Simulation summary

1. intermetallic Cu6SnGa (space group Pmm2, orthorhombic): PET-MAD-S 1.6 (machine-learned potential) shear modulus (Hill average) 47.20 GPa, Young's modulus (Hill average) 124.9 GPa, Poisson's ratio (Hill average) 0.323, longitudinal speed of sound in a polycrystal 4.472 km/s, transverse speed of sound in a polycrystal 2.285 km/s, elastic Debye temperature 323.5 K
2. Ir2Ni6TiSi3 (space group Pm): PET-OMat-S (machine-learned potential) shear modulus (Hill average) 66.70 GPa, Young's modulus (Hill average) 180.8 GPa, Poisson's ratio (Hill average) 0.355, longitudinal speed of sound in a polycrystal 5.461 km/s, transverse speed of sound in a polycrystal 2.589 km/s, elastic Debye temperature 378.0 K